Computed values

At the r²SCAN level, SrBiO2(NO3) in Cm shows a formation enthalpy of -1.50 eV/atom.